At the rev-vdW-DF2 level, the reaction Si2H6* → 2 SiH3* on Si-terminated PtSi(011) (axes b < a < c) precovered with 15.8 Si per nm² (supercell area of 1.58 nm²) (remark: this method missed its lab check on clean surfaces' barriers; the surface itself rearranges; the layer rearranges into a lower form than its reference; the search may have missed a lower arrangement of the layer) shows a reverse activation barrier from the separately adsorbed products of 2.47 eV. According to rev-vdW-DF2, the elementary step H$_2$* → 2 H* on the Al-terminated (110) surface of Al$_3$Ti bearing 8.6 preadsorbed I per nm² (supercell area of 1.4 nm²) (remark: this method missed its lab check on clean surfaces' barriers; the surface itself rearranges; the layer rearranges into a lower form than its reference; an adsorbed state may be short-lived; the layer has a lower arrangement that the search missed; counts from the reactant's rearranged layer; the top may be too high, as its layer is in a higher form than the reactant's; the search may have missed a lower arrangement of the layer; may include a further rebuilding of the surface; a lower path may have been missed; DFT didn't follow the whole path) has a reverse activation barrier from the separately adsorbed products of 1.87 eV. At the RPBE//rev-vdW-DF2 level, the dissociation of adsorbed Rh(CO)$_2$ into adsorbed Rh(CO) and CO on mixed Al/Rh-terminated RhAl(110) precovered with 11.9 aluminum atoms per nm² (supercell area of 1.01 nm²) (remark: the surface itself rearranges; the barrier may be too high, as the path starts above the reactants' lowest state) shows a reverse activation barrier from the separately adsorbed products of 0.86 eV. According to RPBE//rev-vdW-DF2, MoO$_2$I$_2$* → MoO$_2$I* + I* on Mo(110) precovered with 8.9 C/nm² (supercell area of 1.12 nm²) (remark: the surface itself rearranges; the layer rearranges into a higher form than its reference, and a lower one may exist; the layer has a lower arrangement that the search missed; may include a further rebuilding of the surface) has a reverse activation barrier from the separately adsorbed products of 0.28 eV. According to RPBE//rev-vdW-DF2, the reaction CH3CHCH2* → CH2CHCH2* + H* on Ir(211) precovered with 7.3 CO per nm² (1.09 nm² cell) (remark: the layer rearranges into a higher form than its reference, and a lower one may exist; the layer rearranges into a lower form than its reference; the layer has a lower arrangement that the search missed; the barrier may be too high, as the path starts above the reactants' lowest state) has a reverse activation barrier from the separately adsorbed products of 0.63 eV. According to r2SCAN+rVV10//rev-vdW-DF2, the reaction AlH(CH3)2* → AlH(CH3)* + CH3* on Al/Ni-terminated NiAl(110) precovered with 2.4 (Cp) per nm² (1.64 nm² cell) (remark: the same calculation in rev-vdW-DF2 missed its lab check on clean surfaces' barriers; the search may have missed a lower arrangement of the layer) has a reverse activation barrier from the separately adsorbed products of 0.38 eV. According to RPBE//rev-vdW-DF2, the surface reaction SiCl$_4$* → SiCl$_3$* + Cl* on silicon-terminated NiSi$_2$(111) precovered with 3.5 CH$_3$/nm² (supercell area of 1.15 nm²) (remark: the saddle is mainly another motion than the bond's breaking) has a reverse activation barrier from the separately adsorbed products of 1.88 eV, an energy of the transition state relative to the gas-phase reactant of 1.66 eV and an energy of the transition state less that on the clean surface, both relative to the gas of 0.38 eV. At the rev-vdW-DF2 level, Si$_3$H$_8$(ads) → SiH$_3$SiHSiH$_3$(ads) + H(ads) on Si-terminated tetragonal WSi$_2$(112), CH$_3$-precovered at 4.8 nm⁻² (supercell area of 1.24 nm²) (remark: this method missed its lab check on clean surfaces' barriers; the layer rearranges into a higher form than its reference, and a lower one may exist; the barrier may be too high, as the path starts above the reactants' lowest state; the surface itself rearranges) shows a reverse activation barrier from the separately adsorbed products of 1.22 eV. According to rev-vdW-DF2, the reaction SiH3CH3* → CH3* + SiH3* on Si-terminated C54-TiSi2(111) precovered with 1.7 C6H6 per nm² (1.82 nm² cell) (remark: this method missed its lab check on clean surfaces' barriers) has a reverse activation barrier from the separately adsorbed products of 0.74 eV and an energy of the transition state relative to the gas-phase reactant of 0.33 eV. According to optB88-vdW//rev-vdW-DF2, the reaction Ru(dmbd)* → Ru(CH3C(CH)C(CH2)CH3)* + H* on Ru/Si-terminated CsCl-type RuSi(110) precovered with 14.4 Si per nm² (0.97 nm² cell, dmbd: 2,3-dimethylbutadiene) (remark: the same calculation in rev-vdW-DF2 missed its lab check on clean surfaces' barriers; the surface itself rearranges; an adsorbed state may be short-lived; the barrier may be too high, as the path starts above the reactants' lowest state; the layer rearranges into a higher form than its reference, and a lower one may exist; the barrier may be too low, as DFT didn't follow the whole path) has a reverse activation barrier from the separately adsorbed products of 1.59 eV. According to RPBE//rev-vdW-DF2, the reaction SiH$_3$Cl* → SiH$_3$* + Cl* on Ni/Si-terminated NiSi(111) precovered with 6.9 Cl per nm² (supercell area of 1.16 nm²) (remark: the layer rearranges into a higher form than its reference, and a lower one may exist; the surface itself rearranges; DFT didn't follow the whole path) has a reverse activation barrier from the separately adsorbed products of 1.69 eV. At the RPBE//rev-vdW-DF2 level, the reaction HCOOH* → COOH* + H* on Ru(10$\bar{1}$5) precovered with 1.2 DMBD per nm² (1.69 nm² cell, dmbd: 2,3-dimethylbutadiene) shows a reverse activation barrier from the separately adsorbed products of 1.08 eV. According to RPBE//rev-vdW-DF2, the reaction Ir(cyclo[CCHCHCHCH])* → Ir* + cyclo[CCHCHCHCH]* on Si-terminated IrSi(011) (axes b < a < c) precovered with 15.3 Si per nm² (supercell area of 1.57 nm²) (remark: the surface itself rearranges; an adsorbed state may be short-lived; the saddle has no imaginary mode on a rigid slab; the layer is metastable) has a reverse activation barrier from the separately adsorbed products of 1.59 eV. At the r2SCAN+rVV10//rev-vdW-DF2 level, the reaction CoCl2* → CoCl* + Cl* on Co/Si-terminated CoSi(100) precovered with 20.5 Co per nm² (1.17 nm² cell) (remark: the same calculation in rev-vdW-DF2 missed its lab check on clean surfaces' barriers; the energy of spin polarization is rev-vdW-DF2's; the slab's lower magnetic state isn't used; may be off by tenths of an eV, from the treatment of spin; the top lies below the separated reactants or products) shows a reverse activation barrier from the separately adsorbed products of -0.04 eV. According to optB88-vdW//rev-vdW-DF2, bond scission in AlH(CH$_3$)$_2$* to give AlH(CH$_3$)* and CH$_3$* on Al-terminated Al$_3$Ta(110) with a pre-existing Ta adlayer of 17.9 atoms per nm² (supercell area of 1.4 nm²) (remark: the same calculation in rev-vdW-DF2 missed its lab check on clean surfaces' barriers; an adsorbed state may be short-lived; the barrier may be too high, as the path starts above the reactants' lowest state; further bonds break past the saddle) has a reverse activation barrier from the separately adsorbed products of 0.89 eV. According to rev-vdW-DF2, CH$_3$CH$_2$I(ad) → CH$_2$CH$_2$I(ad) + H(ad) on Cp/Rh(111) (Cp precoverage 1.9 × 10¹⁴ cm⁻²) (supercell area of 1.57 nm²) (remark: this method missed its lab check on clean surfaces' barriers; an adsorbed state may be short-lived; only an estimate, as no saddle converged; further bonds break past the saddle) has a reverse activation barrier from the separately adsorbed products of 0.64 eV. At the rev-vdW-DF2 level, the reaction CH3* → CH2* + H* on Si-terminated NbSi2(10-12) precovered with 7.8 CH3 per nm² (supercell area of 1.53 nm²) (remark: this method missed its lab check on clean surfaces' barriers; the surface itself rearranges; an adsorbed state may be short-lived; the layer rearranges into a higher form than its reference, and a lower one may exist; may include a further rebuilding of the surface) shows a reverse activation barrier from the separately adsorbed products of 0.74 eV. According to optB88-vdW//rev-vdW-DF2, the reaction MoOCl* → MoO* + Cl* on Si-terminated Mo3Si(110) precovered with 14.8 Si per nm² (1.35 nm² cell) (remark: the same calculation in rev-vdW-DF2 missed its lab check on clean surfaces' barriers; the surface itself rearranges; an adsorbed state may be short-lived; the layer rearranges into a higher form than its reference, and a lower one may exist; the layer has a lower arrangement that the search missed) has a reverse activation barrier from the separately adsorbed products of 0.52 eV.